Relaxed structures from a DFT study of these cases:
- trihydrido(trimethylamine)aluminium adsorbed on a full inhibitor layer of butanethiol (bound by BuSH → C4H9S* + ½ H2; 6.1 per nm²) on bare Cu(111)
- the reaction AlH3(NMe3) → AlH3* + NMe3* (AlH3(NMe3) = trihydrido(trimethylamine)aluminium) at a full inhibitor layer of butanethiol (bound by BuSH → C4H9S* + ½ H2; 6.1 per nm²) on bare Cu(111)
- the reaction [C4H9S]* + AlH3(NMe3) → [C4H9S]AlH3* + NMe3 (AlH3(NMe3) = trihydrido(trimethylamine)aluminium) at a full inhibitor layer of butanethiol (bound by BuSH → C4H9S* + ½ H2; 6.1 per nm²) on bare Cu(111)
- the reaction AlH3(NMe3) → AlH2(NMe3)* + H* (AlH3(NMe3) = trihydrido(trimethylamine)aluminium) at a full inhibitor layer of butanethiol (bound by BuSH → C4H9S* + ½ H2; 6.1 per nm²) on bare Cu(111)
- trihydrido(trimethylamine)aluminium adsorbed on a full inhibitor layer of butanethiol (bound by BuSH → C4H9S* + ½ H2; 6.1 per nm²), less one molecule per cell, on bare Cu(111)
- the reaction AlH3(NMe3) → AlH3* + NMe3* (AlH3(NMe3) = trihydrido(trimethylamine)aluminium) at a full inhibitor layer of butanethiol (bound by BuSH → C4H9S* + ½ H2; 6.1 per nm²), less one molecule per cell, on bare Cu(111)
- the reaction [C4H9S]* + AlH3(NMe3) → H* + [C4H9S]AlH2(NMe3) (AlH3(NMe3) = trihydrido(trimethylamine)aluminium) at a full inhibitor layer of butanethiol (bound by BuSH → C4H9S* + ½ H2; 6.1 per nm²), less one molecule per cell, on bare Cu(111)

They can include metastable forms and reference structures, such as a clean host or a free molecule. Learned potentials proposed many of the starting structures, and made any amorphous part.

A slab (AlC39Cu108H93NS9), relaxed in r2SCAN+rVV10 with the first 54 atoms held:
251
Lattice="13.0813 0 0 -6.5407 11.3288 0 0 0 32.5" pbc="T T F"
Cu 2.907 0 6
Cu 7.267 0 6
Cu 11.628 0 6
Cu 0.727 1.259 6
Cu 5.087 1.259 6
Cu 9.448 1.259 6
Cu -1.454 2.518 6
Cu 2.907 2.518 6
Cu 7.267 2.518 6
Cu 0.727 3.776 6
Cu 5.087 3.776 6
Cu 9.448 3.776 6
Cu -1.454 5.035 6
Cu 2.907 5.035 6
Cu 7.267 5.035 6
Cu -3.634 6.294 6
Cu 0.727 6.294 6
Cu 5.087 6.294 6
Cu -1.454 7.553 6
Cu 2.907 7.553 6
Cu 7.267 7.553 6
Cu -3.634 8.811 6
Cu 0.727 8.811 6
Cu 5.087 8.811 6
Cu -5.814 10.07 6
Cu -1.453 10.07 6
Cu 2.907 10.07 6
Cu 1.454 0 8.056
Cu 5.814 0 8.056
Cu 10.174 0 8.056
Cu -0.727 1.259 8.056
Cu 3.634 1.259 8.056
Cu 7.994 1.259 8.056
Cu 1.454 2.518 8.056
Cu 5.814 2.518 8.056
Cu 10.174 2.518 8.056
Cu -0.727 3.776 8.056
Cu 3.634 3.776 8.056
Cu 7.994 3.776 8.056
Cu -2.907 5.035 8.056
Cu 1.454 5.035 8.056
Cu 5.814 5.035 8.056
Cu -0.727 6.294 8.056
Cu 3.634 6.294 8.056
Cu 7.994 6.294 8.056
Cu -2.907 7.553 8.056
Cu 1.454 7.553 8.056
Cu 5.814 7.553 8.056
Cu -5.087 8.811 8.056
Cu -0.727 8.811 8.056
Cu 3.634 8.811 8.056
Cu -2.907 10.07 8.056
Cu 1.454 10.07 8.056
Cu 5.814 10.07 8.056
Cu 2.165 1.25 10.132
Cu 10.885 1.25 10.134
Cu 6.525 1.25 10.133
Cu -0.005 2.517 10.093
Cu 4.356 2.518 10.093
Cu 8.716 2.517 10.093
Cu 2.178 3.757 10.094
Cu 6.538 3.758 10.094
Cu 10.9 3.756 10.095
Cu -0.015 5.026 10.131
Cu 4.345 5.026 10.135
Cu 8.707 5.026 10.132
Cu -2.185 6.293 10.092
Cu 2.176 6.294 10.092
Cu 6.536 6.293 10.093
Cu -0.002 7.534 10.093
Cu 4.359 7.533 10.095
Cu 8.718 7.534 10.096
Cu -2.196 8.803 10.133
Cu 2.165 8.803 10.132
Cu 6.526 8.802 10.133
Cu -4.365 10.069 10.094
Cu -0.005 10.07 10.093
Cu 4.356 10.069 10.093
Cu -2.182 11.31 10.095
Cu 2.178 11.31 10.094
Cu 6.538 11.31 10.094
Cu 0.733 1.253 12.145
Cu 5.091 1.254 12.148
Cu 9.452 1.254 12.147
Cu -1.446 2.557 12.15
Cu 2.915 2.56 12.146
Cu 7.274 2.56 12.146
Cu 0.734 3.721 12.143
Cu 5.093 3.724 12.147
Cu 9.456 3.722 12.146
Cu -1.447 5.028 12.144
Cu 2.909 5.029 12.146
Cu 7.276 5.029 12.143
Cu -3.626 6.334 12.148
Cu 0.734 6.336 12.143
Cu -1.447 7.496 12.141
Cu 2.914 7.498 12.144
Cu 7.273 7.497 12.145
Cu -3.63 8.805 12.149
Cu 0.731 8.806 12.144
Cu 5.092 8.805 12.146
Cu -5.808 10.112 12.146
Cu -1.446 10.112 12.148
Cu 2.913 10.112 12.146
Cu -3.627 11.274 12.145
Cu 0.733 11.275 12.144
Cu 5.093 11.275 12.145
Cu 5.094 6.332 12.151
S 3.567 1.249 13.916
S 7.928 1.25 13.915
S 12.301 1.248 13.916
S 1.376 5.028 13.914
S 5.771 5.025 13.915
S 10.122 5.027 13.917
S -0.798 8.799 13.911
S 3.57 8.801 13.914
S 7.925 8.802 13.914
H 5.363 0.357 15.249
H 3.172 4.119 15.235
H 3.207 5.889 15.221
H 9.714 0.348 15.254
H 1.017 0.38 15.263
H 5.359 2.127 15.261
H 9.731 2.118 15.251
H 0.997 2.151 15.263
H -1.165 4.136 15.251
H 7.562 4.139 15.258
C 2.558 5.018 15.338
H -1.169 5.906 15.264
H 7.564 5.909 15.255
H -3.379 7.9 15.265
H 1.001 7.931 15.254
H 5.356 7.907 15.257
H -3.361 9.67 15.26
H 0.985 9.701 15.25
H 5.353 9.677 15.27
C 4.727 1.24 15.358
C 9.089 1.24 15.356
C 0.374 1.258 15.364
C -1.8 5.019 15.361
C 6.93 5.025 15.359
C -4.004 8.792 15.363
C 0.359 8.81 15.354
C 4.721 8.79 15.363
C 1.785 5.044 16.643
C -0.432 8.808 16.648
H 3.288 0.348 16.678
H 7.626 0.388 16.674
H 12.021 0.361 16.686
C -0.418 1.25 16.657
C 3.94 1.229 16.655
C 8.302 1.251 16.652
H -1.097 2.111 16.674
H 3.272 2.099 16.682
H 7.656 2.137 16.679
H 9.829 4.133 16.669
H 1.1 4.189 16.678
H 5.481 4.154 16.683
C -2.588 5.005 16.657
C 6.142 5.029 16.655
H -3.243 5.883 16.697
H 1.151 5.939 16.671
H 5.482 5.904 16.676
H -1.074 7.919 16.682
H 3.269 7.9 16.67
H 7.609 7.939 16.674
C -4.799 8.804 16.654
C 3.924 8.78 16.654
H 3.256 9.65 16.677
H -5.447 9.689 16.673
H -1.112 9.668 16.66
H -1.028 4.106 17.834
H 3.314 4.12 17.847
H 3.394 5.865 17.815
H 1.103 9.732 17.837
H 9.842 0.345 17.854
H 1.156 0.417 17.868
H 5.506 0.365 17.854
C 4.838 1.233 17.888
C 9.198 1.232 17.886
C 0.476 1.276 17.894
H 5.494 2.111 17.857
H 9.878 2.091 17.852
H 1.118 2.163 17.858
H 7.704 4.163 17.857
C -1.69 4.977 17.891
C 2.694 5.023 17.867
C 7.039 5.033 17.889
H -1.03 5.853 17.883
H 7.696 5.91 17.858
H -3.27 7.905 17.877
H 5.481 7.915 17.863
H 1.143 7.987 17.863
C -3.913 8.792 17.896
C 0.461 8.845 17.883
C 4.812 8.782 17.894
H -3.233 9.65 17.865
H 5.467 9.66 17.87
C 4.051 1.223 19.192
C 8.411 1.25 19.19
C -0.316 1.265 19.195
H 9.926 4.078 19.218
C -2.482 4.94 19.192
C 6.251 5.029 19.193
C 1.918 5.088 19.176
H 1.319 6.002 19.228
C -4.714 8.817 19.192
C -0.33 8.848 19.183
C 4.014 8.77 19.192
H -1.009 9.703 19.234
H 3.411 0.339 19.26
H 7.749 0.382 19.265
H 12.137 0.372 19.267
H -0.976 2.134 19.263
H 3.403 2.102 19.267
H 7.784 2.144 19.259
H 5.614 4.142 19.265
H 1.231 4.241 19.271
H -3.089 5.84 19.318
H 5.6 5.905 19.262
H -0.944 7.948 19.281
H 3.377 7.883 19.253
H 7.698 7.954 19.256
H 3.361 9.645 19.261
H -5.336 9.716 19.252
H 2.591 5.075 20.037
H 4.715 1.22 20.06
H 9.074 1.239 20.058
H 0.347 1.276 20.064
H -1.819 4.867 20.058
H 6.915 5.037 20.06
H -4.06 8.793 20.065
H 4.672 8.772 20.064
H 0.325 8.905 20.056
H -0.236 6.179 21.193
H -2.554 7.522 21.653
H 0.956 7.286 21.898
C 0.391 6.369 22.063
H 1.083 5.531 22.204
H -1.862 5.097 22.609
H -0.742 9.282 22.697
Al -1.767 8.072 22.938
N -0.469 6.533 23.252
C -1.238 5.293 23.481
H -0.558 4.45 23.643
H 0.907 7.758 24.26
H -2.564 8.063 24.329
H -1.876 5.424 24.353
C 0.366 6.829 24.433
H 1.077 6.016 24.61
H -0.279 6.949 25.302

A slab (AlC39Cu108H93NS9), relaxed in r2SCAN+rVV10 with the first 54 atoms held:
251
Lattice="13.0813 0 0 -6.5407 11.3288 0 0 0 32.5" pbc="T T F"
Cu 2.907 0 6
Cu 7.267 0 6
Cu 11.628 0 6
Cu 0.727 1.259 6
Cu 5.087 1.259 6
Cu 9.448 1.259 6
Cu -1.454 2.518 6
Cu 2.907 2.518 6
Cu 7.267 2.518 6
Cu 0.727 3.776 6
Cu 5.087 3.776 6
Cu 9.448 3.776 6
Cu -1.454 5.035 6
Cu 2.907 5.035 6
Cu 7.267 5.035 6
Cu -3.634 6.294 6
Cu 0.727 6.294 6
Cu 5.087 6.294 6
Cu -1.454 7.553 6
Cu 2.907 7.553 6
Cu 7.267 7.553 6
Cu -3.634 8.811 6
Cu 0.727 8.811 6
Cu 5.087 8.811 6
Cu -5.814 10.07 6
Cu -1.453 10.07 6
Cu 2.907 10.07 6
Cu 1.454 0 8.056
Cu 5.814 0 8.056
Cu 10.174 0 8.056
Cu -0.727 1.259 8.056
Cu 3.634 1.259 8.056
Cu 7.994 1.259 8.056
Cu 1.454 2.518 8.056
Cu 5.814 2.518 8.056
Cu 10.174 2.518 8.056
Cu -0.727 3.776 8.056
Cu 3.634 3.776 8.056
Cu 7.994 3.776 8.056
Cu -2.907 5.035 8.056
Cu 1.454 5.035 8.056
Cu 5.814 5.035 8.056
Cu -0.727 6.294 8.056
Cu 3.634 6.294 8.056
Cu 7.994 6.294 8.056
Cu -2.907 7.553 8.056
Cu 1.454 7.553 8.056
Cu 5.814 7.553 8.056
Cu -5.087 8.811 8.056
Cu -0.727 8.811 8.056
Cu 3.634 8.811 8.056
Cu -2.907 10.07 8.056
Cu 1.454 10.07 8.056
Cu 5.814 10.07 8.056
Cu 6.54 1.237 10.115
Cu 10.893 1.249 10.132
Cu 2.161 1.256 10.128
Cu -0.005 2.527 10.091
Cu 4.369 2.5 10.116
Cu 8.724 2.514 10.094
Cu 2.172 3.751 10.08
Cu 6.544 3.753 10.091
Cu 10.897 3.762 10.091
Cu -0.019 5.032 10.126
Cu 4.36 5.014 10.116
Cu 8.713 5.025 10.132
Cu -2.185 6.304 10.091
Cu 2.19 6.276 10.115
Cu 6.544 6.291 10.094
Cu -0.008 7.527 10.079
Cu 4.364 7.529 10.091
Cu 8.717 7.539 10.091
Cu -2.199 8.808 10.126
Cu 2.181 8.79 10.115
Cu 6.533 8.802 10.132
Cu -4.365 10.081 10.092
Cu 0.009 10.053 10.115
Cu 4.364 10.067 10.094
Cu -2.189 11.304 10.08
Cu 2.184 11.305 10.092
Cu 6.537 11.314 10.092
Cu 5.115 1.202 12.14
Cu 9.461 1.231 12.139
Cu 0.712 1.284 12.142
Cu 2.934 2.499 12.143
Cu 7.285 2.517 12.131
Cu -1.451 2.556 12.135
Cu 2.934 4.978 12.141
Cu 7.28 5.008 12.138
Cu -1.468 5.061 12.14
Cu -3.632 6.334 12.133
Cu 0.755 6.275 12.14
Cu 5.105 6.295 12.133
Cu -3.646 8.838 12.139
Cu 0.754 8.755 12.138
Cu 5.1 8.784 12.138
Cu -5.811 10.107 12.137
Cu -1.426 10.053 12.141
Cu 2.925 10.069 12.134
Cu 2.861 0.04 12.156
Cu 5.117 3.666 12.16
Cu 9.45 3.707 12.151
Cu 0.68 3.817 12.152
Cu 2.937 7.442 12.16
Cu 7.271 7.486 12.153
Cu -1.499 7.594 12.152
Cu 0.756 11.219 12.162
Cu 5.091 11.261 12.154
S 4.263 0.031 13.937
S 7.972 1.19 13.909
S 12.318 1.162 13.923
S 2.078 3.799 13.935
S 10.135 4.943 13.917
S 5.785 4.97 13.908
S -0.097 7.574 13.931
S 3.607 8.743 13.91
S 7.972 8.711 13.923
H 3.979 2.114 15.12
H -1.267 3.717 15.144
H 1.84 5.888 15.118
H -3.423 7.483 15.139
H -0.38 9.652 15.121
H -5.641 11.242 15.15
H 9.669 0.097 15.216
H 5.645 1.498 15.25
H 7.509 3.915 15.211
H 5.361 7.713 15.194
H 1.288 9.04 15.242
C 0.413 0.876 15.329
C 4.587 1.227 15.317
H 1.164 1.67 15.268
H 9.822 1.86 15.296
C -1.778 4.667 15.329
C 6.937 4.836 15.35
C 2.414 4.98 15.322
H 3.481 5.218 15.274
H -1.044 5.478 15.282
H 7.628 5.68 15.283
C -3.932 8.433 15.328
C 4.769 8.619 15.345
C 0.231 8.765 15.311
H -3.198 9.244 15.278
H 5.44 9.48 15.284
C 9.115 1.029 15.357
H 7.602 0.214 16.645
C 4.25 0.567 16.641
C -0.349 0.915 16.642
C 8.32 1.044 16.648
H 5.447 3.996 16.646
C 2.033 4.328 16.639
C -2.551 4.674 16.635
C 6.148 4.839 16.645
H 3.314 7.724 16.644
C -0.1 8.096 16.631
C -4.697 8.441 16.64
C 3.986 8.591 16.644
H 11.997 0.102 16.666
H 3.182 0.321 16.665
H -0.929 1.844 16.692
H 7.724 1.964 16.692
H 2.515 3.346 16.703
H 9.827 3.833 16.651
H 0.953 4.14 16.652
H -3.166 5.58 16.683
H 5.535 5.748 16.691
H 0.43 7.138 16.688
H 7.679 7.602 16.659
H -1.169 7.856 16.659
H -5.31 9.348 16.691
H 3.343 9.478 16.695
H -1.756 10.941 16.71
H 9.802 0.036 17.842
C 4.611 1.428 17.848
H 1.291 1.644 17.828
H 5.678 1.674 17.808
H 4.078 2.384 17.786
H -1.024 3.713 17.812
H 7.654 3.859 17.832
H 3.513 5.334 17.831
H -0.951 5.463 17.837
H 1.965 6.149 17.79
H -3.166 7.482 17.815
H 5.539 7.667 17.818
C 0.27 8.944 17.844
H -3.093 9.232 17.838
H 1.341 9.176 17.811
H -0.251 9.906 17.792
H -5.392 11.228 17.813
C 0.564 0.825 17.862
C 9.208 0.955 17.887
H 9.933 1.777 17.871
C -1.645 4.614 17.861
C 7.043 4.767 17.879
C 2.432 5.16 17.854
H 7.751 5.603 17.861
C -3.788 8.384 17.864
C 4.888 8.547 17.874
H 5.56 9.413 17.861
H 12.157 0.052 19.243
H 7.696 0.162 19.23
H 3.224 0.506 19.245
C 4.29 0.742 19.17
C -0.207 0.875 19.175
C 8.41 0.989 19.184
H 9.966 3.776 19.224
H 5.553 3.946 19.228
H 0.965 4.345 19.232
C 2.047 4.497 19.171
C -2.426 4.624 19.169
C 6.251 4.788 19.18
H 0.454 7.295 19.242
H 3.443 7.649 19.221
H -1.143 8.052 19.219
C -0.07 8.253 19.158
C -4.566 8.401 19.174
C 4.1 8.522 19.178
H -5.196 9.293 19.243
H -0.772 1.807 19.264
H 7.838 1.918 19.271
H 2.522 3.516 19.272
H -3.022 5.537 19.265
H 5.664 5.707 19.27
H 7.858 7.53 19.256
H 3.47 9.411 19.278
H -1.705 11.129 19.273
H 0.464 0.807 20.035
H 4.554 1.368 20.025
H -1.756 4.565 20.031
H 6.909 4.726 20.05
H 2.351 5.102 20.028
H -3.894 8.415 20.035
H 4.764 8.487 20.045
H 0.203 8.864 20.021
H 9.062 0.915 20.057
H -1.995 7.042 21.291
H -2.471 9.734 21.566
H -0.336 6.98 21.912
C -1.381 6.788 22.154
H -1.516 5.729 22.398
H 0.076 9.619 22.546
H -3.803 7.668 22.728
Al -1.502 9.597 22.836
N -1.78 7.632 23.298
C -3.208 7.408 23.603
H -3.381 6.358 23.864
H 0.09 7.475 24.242
H -1.995 10.28 24.2
H -3.499 8.047 24.435
C -0.958 7.294 24.477
H -1.097 6.242 24.749
H -1.251 7.931 25.31

A slab (AlC39Cu108H93NS9), relaxed in r2SCAN+rVV10 with the first 54 atoms held:
251
Lattice="13.0813 0 0 -6.5407 11.3288 0 0 0 32.5" pbc="T T F"
Cu 2.907 0 6
Cu 7.267 0 6
Cu 11.628 0 6
Cu 0.727 1.259 6
Cu 5.087 1.259 6
Cu 9.448 1.259 6
Cu -1.454 2.518 6
Cu 2.907 2.518 6
Cu 7.267 2.518 6
Cu 0.727 3.776 6
Cu 5.087 3.776 6
Cu 9.448 3.776 6
Cu -1.454 5.035 6
Cu 2.907 5.035 6
Cu 7.267 5.035 6
Cu -3.634 6.294 6
Cu 0.727 6.294 6
Cu 5.087 6.294 6
Cu -1.454 7.553 6
Cu 2.907 7.553 6
Cu 7.267 7.553 6
Cu -3.634 8.811 6
Cu 0.727 8.811 6
Cu 5.087 8.811 6
Cu -5.814 10.07 6
Cu -1.453 10.07 6
Cu 2.907 10.07 6
Cu 1.454 0 8.056
Cu 5.814 0 8.056
Cu 10.174 0 8.056
Cu -0.727 1.259 8.056
Cu 3.634 1.259 8.056
Cu 7.994 1.259 8.056
Cu 1.454 2.518 8.056
Cu 5.814 2.518 8.056
Cu 10.174 2.518 8.056
Cu -0.727 3.776 8.056
Cu 3.634 3.776 8.056
Cu 7.994 3.776 8.056
Cu -2.907 5.035 8.056
Cu 1.454 5.035 8.056
Cu 5.814 5.035 8.056
Cu -0.727 6.294 8.056
Cu 3.634 6.294 8.056
Cu 7.994 6.294 8.056
Cu -2.907 7.553 8.056
Cu 1.454 7.553 8.056
Cu 5.814 7.553 8.056
Cu -5.087 8.811 8.056
Cu -0.727 8.811 8.056
Cu 3.634 8.811 8.056
Cu -2.907 10.07 8.056
Cu 1.454 10.07 8.056
Cu 5.814 10.07 8.056
Cu 2.154 1.255 10.116
Cu 6.514 1.254 10.122
Cu 10.905 1.257 10.103
Cu -0.012 2.511 10.098
Cu 4.352 2.513 10.109
Cu 8.702 2.52 10.108
Cu 6.542 3.743 10.114
Cu 2.178 3.758 10.112
Cu 10.904 3.763 10.105
Cu -0.016 5.045 10.122
Cu 4.355 5.02 10.122
Cu 8.716 5.032 10.13
Cu -2.178 6.305 10.1
Cu 2.169 6.285 10.109
Cu 6.538 6.275 10.075
Cu -4.352 7.55 10.116
Cu 0.002 7.537 10.108
Cu 4.358 7.534 10.094
Cu -2.188 8.801 10.11
Cu 2.176 8.8 10.118
Cu 6.525 8.802 10.091
Cu -4.364 10.054 10.096
Cu -0.002 10.065 10.093
Cu 4.355 10.067 10.086
Cu -2.188 11.316 10.101
Cu 2.177 11.31 10.096
Cu 6.545 11.306 10.111
Cu 9.459 1.255 12.078
Cu 5.104 3.71 12.148
Cu 0.684 3.771 12.094
Cu 2.955 5.037 12.14
Cu -1.472 5.058 12.14
Cu 5.102 6.356 12.13
Cu 2.915 7.513 12.124
Cu 7.255 7.509 12.075
Cu 5.125 8.826 12.118
Cu -3.677 11.312 12.097
Cu 5.076 11.305 12.12
Cu 5.073 1.241 12.164
Cu 0.705 1.265 12.174
Cu 2.873 2.541 12.178
Cu 7.295 2.468 12.208
Cu -1.475 2.559 12.194
Cu 9.43 3.716 12.151
Cu 7.275 5.006 12.153
Cu -3.634 6.359 12.154
Cu -1.419 7.586 12.21
Cu -3.582 8.843 12.24
Cu 0.74 8.834 12.183
Cu -5.813 10.076 12.152
Cu -1.412 10.091 12.174
Cu 2.903 10.132 12.173
Cu 0.737 11.306 12.152
Cu 0.715 6.317 12.264
H 0.076 7.613 13.144
H -2.15 8.888 13.084
S 3.638 1.347 13.94
S 5.736 5.109 13.893
S 10.131 5.091 13.895
S 7.917 8.816 13.916
S 3.721 8.865 13.857
S -0.711 1.363 13.982
S 1.652 5.038 13.955
S 7.189 1.284 14.225
Al 0.183 10.204 14.338
H 9.158 2.379 15.074
H 9.326 0.612 15.152
H 5.063 2.815 15.187
H 0.605 2.982 15.2
H 7.56 6.058 15.161
H -1.318 6.305 15.197
H 1.476 9.875 15.197
H 5.149 10.24 15.197
C 8.648 1.448 15.342
H -1.124 4.541 15.349
H 3.215 6.267 15.292
H 1.628 7.061 15.285
H -4.025 10.42 15.294
H 1.247 1.349 15.391
C 0.332 1.944 15.402
C 4.085 2.387 15.406
H 3.347 3.193 15.43
C 6.834 5.27 15.374
C -1.846 5.361 15.36
C 2.139 6.101 15.396
H 5.478 8.512 15.427
C 4.689 9.266 15.381
C -4.948 9.854 15.431
H -5.796 10.542 15.442
H 7.368 4.319 15.455
S -1.441 9.418 15.691
H 5.556 6.555 16.53
H 4.822 0.74 16.562
H 9.725 4.519 16.632
C -2.677 5.38 16.629
C 6.012 5.561 16.617
H -3.313 6.272 16.626
H -4.03 8.352 16.645
C 3.822 9.268 16.626
H 3.104 10.091 16.577
C 4.107 1.561 16.675
C -0.442 1.781 16.694
H -1.346 2.4 16.654
H 2.242 4.404 16.703
H 5.18 4.851 16.682
H 0.71 5.251 16.747
C 1.792 5.402 16.697
H 3.222 8.355 16.658
H 7.289 8.37 16.74
C -4.905 9.01 16.687
H 12.286 0.746 16.777
H 3.13 1.089 16.828
C 8.126 1.458 16.768
H 7.382 2.258 16.868
H 7.585 0.521 16.951
H 0.064 8.092 17.028
C -0.438 9.052 17.184
H 0.348 9.804 17.291
H 9.952 0.848 17.737
H 9.728 2.581 17.667
H 5.431 2.885 17.733
C 9.198 1.637 17.834
H 7.649 6.235 17.843
H 5.283 10.273 17.846
H 1.296 1.543 17.943
C 0.376 2.136 17.933
C 4.463 2.401 17.898
H 0.692 3.181 17.873
H -1.183 4.462 17.869
H 7.362 4.512 17.921
C -1.821 5.352 17.891
C 6.854 5.484 17.888
H -1.143 6.212 17.891
C 2.26 6.165 17.933
H 3.345 6.31 17.879
H 1.818 7.167 17.929
H 5.354 8.531 17.942
C 4.658 9.375 17.896
C -4.828 9.892 17.931
H -3.891 10.456 17.898
H -5.634 10.633 17.894
H 3.734 3.212 18.012
H -2.072 8.238 18.317
C -1.297 9.004 18.433
H -1.828 9.956 18.543
H 5.291 0.798 19.092
H 3.115 10.258 19.136
C 4.526 1.575 19.176
C 8.603 1.622 19.235
C -0.398 1.906 19.225
H 9.771 4.475 19.203
H 5.262 4.903 19.245
C -2.653 5.348 19.166
C 1.901 5.46 19.235
C 6.034 5.673 19.158
H -3.287 6.236 19.226
H 5.528 6.643 19.163
C -4.92 9.109 19.232
C 3.811 9.416 19.162
H 12.384 0.858 19.324
H -1.31 2.509 19.25
H 2.361 4.47 19.291
H 0.819 5.324 19.324
H -4.119 8.37 19.304
H 3.22 8.504 19.272
H 7.21 8.575 19.305
H 8.073 0.684 19.422
H 3.571 1.081 19.375
H 7.878 2.432 19.364
H 0.046 7.775 19.589
C -0.48 8.733 19.69
H 0.305 9.497 19.767
H 9.369 1.73 20.006
H 4.774 2.192 20.043
H 6.663 5.623 20.049
H 0.199 2.168 20.101
H -2.02 5.329 20.057
H 2.237 6.031 20.103
H 4.431 9.525 20.056
H -4.838 9.766 20.101
H -2.048 7.907 20.936
C -1.328 8.728 20.954
H -1.895 9.659 21.043
H 6.454 0.046 21.251
H 1.883 10.028 21.375
H -0.716 8.632 21.853
H 7.229 1.42 22.07
H 9.331 0.003 22.174
C 6.679 0.473 22.229
C 2.116 10.471 22.345
H 5.736 0.705 22.726
H 2.654 9.731 22.94
N 0.891 10.849 23.021
C 7.712 0.054 24.339
H 8.329 0.972 24.3
H 6.776 0.296 24.846
H 1.704 10.64 24.934
